Computed values

DFT-PBEsol gives orthorhombic CuAuTe (Cmcm) a cell volume per atom of 21.5 Å³ per atom.
DFT-r2SCAN predicts that trigonal Mg3CdZn2Te6 (P3m1) has a m_h* (harmonic average over directions) of 0.404 m0.
PW91 gives CaCl2-type VO2 a magnetization M of 0.33 Bohr magnetons per atom.
PBE+D3(BJ) predicts that 1T-PtSe2 (P-3m1) (-2.4% uniaxial strain along [1-100]) has a mean ε_trans of 1.001 %.
DFT-PBE predicts that rhombohedral In2CO (R-3m) (uniaxial strain ε = -0.8% along [0001]) has a cell volume per atom of 14.0 Å³ per atom.
PET-OMat-S (machine-learned potential) predicts that orthorhombic Co2RuO4 (Imma) has a cell volume per atom of 10.4 Å³ per atom.
DFT-PBE predicts that tetragonal PbCO4 (P4/nbm) has an a of 5.702 Å, a c-axis length of 4.283 Å, a ρ of 6.753 g/cm3 and a mean nearest-neighbour (NN) spacing of 1.586 Å.
DFT-PBEsol predicts that rhombohedral BaHfSiCl (R3m) has an electronic density of states near the Fermi level (within about 0.2 eV) of 0.500 states/eV per atom and an avg. Fermi velocity v_F of 4.461 10⁵ m/s.
AM05 predicts that cubic ordered Rb0.5K0.5Cu (Fm-3m) (under an applied pressure of 2 GPa) has a theoretical band gap E_g of 0.00 eV.
PBE+D3(BJ) gives trigonal ordered W0.5Mo0.5S1.75Se0.25 (P3m1) (under biaxial strain of -0.5% in the (0001) plane) a cell volume per atom of 17.5 Å³ per atom.
PW91 gives monoclinic Ta3WC4 (C2/m) (C2/m-type order, 46% pairs of dissimilar atoms) (remark: doubtful: it includes the strain energy of another functional's geometry) a formation energy from the elements of -0.46 eV atom⁻¹.
DFT-PBEsol predicts that cubic MgS (F-43m) has a G_H of 18.12 GPa, a Hill Young's modulus E_H of 49.25 GPa, a C11 of 70.97 GPa, a C12 of 51.86 GPa and a C44 of 27.77 GPa.
DFT-PBE predicts that tetragonal ZrO2 (I41/amd) (keeping the TiO2 lattice) has a static relative permittivity of 22.7. Experiment gives ZrO2 (phase not stated) a static permittivity of 25 (gate dielectric).
DFT-r2SCAN predicts that Ba2ZrTiO6 (P4/mmm) (-1.5% uniaxial strain along [110]) (remark: doubtful) has an effective mass of electrons of 0.74 m0.
optB88-vdW predicts that hexagonal SnReSe4 (P-6m2) has an electronic density of states near the Fermi level (within about 0.2 eV) of 0.568 states/eV per atom.
PW91 predicts that tetragonal RbFe2Bi2 (I4/mmm) (AFM stacking of FM (110) layers) (remark: doubtful: it includes the strain energy of another functional's geometry) has an energy relative to the ferromagnetically initialized state of 166.6 meV per Fe atom.